{"compound": "Ru(0001), with a full layer of H in fcc hollows", "system": "surface Ru atom (bonded to 2 H and 9 Ru; level with the adsorbate-free surface's top heavy atom; one of 3 alike) beside reacted Hf(NEtMe)4 (turned into C12H33HfN4 (with H from the slab, with no bond to the surface)), coverage 0.63 per nm²", "method": "r2SCAN+rVV10", "remark": "other products may be lower", "shortest Ru–H bond [angstrom]": 1.88, "longest Ru-H bond distance [angstrom]": 1.89, "shortest Ru–Ru bond length [angstrom]": 2.60, "upper end of the Ru–Ru bond-length range [angstrom]": 2.73}